[r²SCAN] trigonal BiCo2O6 in P-31m: lattice parameter along the a axis = 4.865 Å, unit-cell edge length c = 4.609 Å, volumetric mass density = 7.433 g/cc, nearest-neighbor distance averaged over all atoms = 1.884 Å, minimum atomic pair distance r_min = 1.841 Å